Simulation summary

PBEsol predicts that the (100) surface of NiPd2 [I4/mmm] (5.4 Å film) has a near-Fermi-level density of states (DOS, window half-width ≈ 0.2 eV) of 1.597 states/eV per atom, an electron spin polarization in an energy window around E_F of -62.65 % and a maximum site-projected spin moment of 1.017 Bohr magnetons.
r²SCAN predicts that Sc4SiPS2 [I-4m2] has a near-Fermi-level density of states (DOS, window half-width ≈ 0.2 eV) of 0.233 states/eV per atom.
HISS gives the (11-20) surface of ZrHfCS [R3m] (8.4 Å film) a near-Fermi-level density of states (DOS, window half-width ≈ 0.2 eV) of 0.246 states/eV per atom.
r²SCAN gives a (100) surface slab of HfGeTe (about 10 Å thick) a near-Fermi-level density of states (DOS, window half-width ≈ 0.2 eV) of 0.288 states/eV per atom.
HLE17 gives Zr3NbGa2C2 [P3m1] a near-Fermi-level density of states (DOS, window half-width ≈ 0.2 eV) of 0.397 states/eV per atom.
vdW-DF-cx gives a nanosheet of Ti3Te2 [I4/mmm] (2 layers) a near-Fermi-level density of states (DOS, window half-width ≈ 0.2 eV) of 0.845 states/eV per atom.
r²SCAN predicts that the (11-20) surface of CuNiTa [P-6m2] (8.3 Å film) has a near-Fermi-level density of states (DOS, window half-width ≈ 0.2 eV) of 0.897 states/eV per atom.
r²SCAN predicts that the (100) surface of IrRuLaP2 [P4/nmm] (8.4 Å film) has a near-Fermi-level density of states (DOS, window half-width ≈ 0.2 eV) of 0.542 states/eV per atom.